r2SCAN+rVV10 predicts that CaFr2At4 in I4/mmm, #139 has an EFG V_zz (Fr) of -3.17 ×10²¹ V/m², an asymmetry parameter η of the Fr EFG tensor of 0.00, an EFG V_zz (Ca) of -0.43 ×10²¹ V/m², an asymmetry parameter η of the Ca EFG tensor of 0.00, an absolute value of the nuclear quadrupole coupling constant of calcium of 0.421 MHz and a highest zero-field quadrupole resonance frequency of the Ca nuclei of 0.090 MHz.
DFT (r2SCAN) gives RuZr6Si2 in P-62m, #189 an EFG V_zz (Ru) of 13.0 ×10²¹ V/m², an asymmetry parameter η of the Ru EFG tensor of 0.00, an absolute value of the nuclear quadrupole coupling constant of ruthenium of 145 MHz, a highest zero-field quadrupole resonance frequency of the Ru nuclei of 43.4 MHz, an EFG V_zz (Si) of 2.41 ×10²¹ V/m² and an asymmetry parameter η of the Si EFG tensor of 0.00.
DFT (r2SCAN) predicts that Al2Ga3Sc3 in Cmcm, #63 has an EFG V_zz (Al) of 1.24 ×10²¹ V/m², an asymmetry parameter η of the Al EFG tensor of 0.50, an absolute value of the nuclear quadrupole coupling constant of aluminum of 4.39 MHz and a highest zero-field quadrupole resonance frequency of the Al nuclei of 1.26 MHz.
DFT (r2SCAN) predicts that GaCu2LaSr2O7 in Ima2, #46 has an EFG V_zz (Ga) of -9.09 ×10²¹ V/m², an asymmetry parameter η of the Ga EFG tensor of 0.12, an absolute value of the nuclear quadrupole coupling constant of gallium of 37.6 MHz and a highest zero-field quadrupole resonance frequency of the Ga nuclei of 18.8 MHz.